Computed values

formula & space group & method & resistivity times mean free path along worst axis [×10⁻¹⁶ Ω m²] \\
\hline
Sc3Au4Ga2 & C2/m & r2SCAN & 24.0 \\
Ag$_3$La$_3$Pd & Imm2, #44 & r2SCAN & 21.6 \\
Co$_5$Ga$_4$Zn & P4/mmm, #123 & r2SCAN & 27.3 \\
MgPt$_4$Si$_2$Y & Amm2, #38 & r2SCAN & 26.0 \\
Ag$_2$Al$_2$Ca & P4/nmm, #129 & r2SCAN & 20.5 \\
CaRhPdAl5 & Imm2 & r2SCAN & 17.9 \\
CrIn$_2$Zr$_6$ & P-62m, #189 & r2SCAN & 55.9 \\
RhZnZr$_4$ & P4/mmm, #123 & r2SCAN & 23.4 \\